First-principles data

## In₃AlAs₂Sb₂ [Amm2]
PET-OMat-S (machine-learned potential) results
enthalpy of formation: -0.18 eV per atom

## Hf₃TiTe₈ [C2/m]
rev-vdW-DF2 results
mean bond length between the Hf site and its 6 nearest neighbours: 2.873 angstrom

## Fe₆TlSn [P4/mmm]
AM05 results
calculated energy gap: 0.00 eV

## Ta₃Zn [Pm-3n]
HSE06 results
calculated energy gap: 0.00 eV